First-principles data

Q: What does r2SCAN+rVV10, harmonic give for ordered Cs₀.₂K₀.₈Cl (Pmmn)?
A: The minimum optical phonon frequency at q = 0 (r2SCAN, imaginary given as negative) is 15 cm⁻¹, the max. phonon frequency at q = 0 (r2SCAN, without NAC) is 208 cm⁻¹, the lowest cell-doubling phonon frequency (r2SCAN, negative if imaginary) is 10 cm⁻¹, the frequency of the leading phonon instability in r²SCAN (negative, 0 if no mode is unstable) is 0 cm⁻¹, the r²SCAN maximum phonon frequency ω_max is 216 cm⁻¹ and the r²SCAN mean phonon frequency is 113 cm⁻¹.

Task: estimate the r2SCAN, harmonic result for RbRa2Ta3O10 (Amm2).
Answer: minimum optical phonon frequency at q = 0 (r2SCAN, imaginary given as negative) 35 cm⁻¹, max. phonon frequency at q = 0 (r2SCAN, without NAC) 905 cm⁻¹, lowest cell-doubling phonon frequency (r2SCAN, negative if imaginary) 16 cm⁻¹, frequency of the leading phonon instability in r²SCAN (negative, 0 if no mode is unstable) 0 cm⁻¹, r²SCAN maximum phonon frequency ω_max 929 cm⁻¹ and r²SCAN mean phonon frequency 308 cm⁻¹

Q: What does r2SCAN, harmonic give for Ho₂(BF₄)₃F₃ (R3c)?
A: The minimum optical phonon frequency at q = 0 (r2SCAN, imaginary given as negative) is -9 cm⁻¹, the max. phonon frequency at q = 0 (r2SCAN, without NAC) is 1189 cm⁻¹, the lowest cell-doubling phonon frequency (r2SCAN, negative if imaginary) is -24 cm⁻¹, the frequency of the leading phonon instability in r²SCAN (negative, 0 if no mode is unstable) is -24 cm⁻¹ and the r²SCAN maximum phonon frequency ω_max is 1211 cm⁻¹.

Task: estimate the r2SCAN, harmonic result for the lithium beryllium chloride Li₂BeCl₄ (I4̄2m).
Answer: minimum optical phonon frequency at q = 0 (r2SCAN, imaginary given as negative) 76 cm⁻¹, max. phonon frequency at q = 0 (r2SCAN, without NAC) 543 cm⁻¹, lowest cell-doubling phonon frequency (r2SCAN, negative if imaginary) 43 cm⁻¹, frequency of the leading phonon instability in r²SCAN (negative, 0 if no mode is unstable) 0 cm⁻¹, r²SCAN maximum phonon frequency ω_max 600 cm⁻¹ and r²SCAN mean phonon frequency 254 cm⁻¹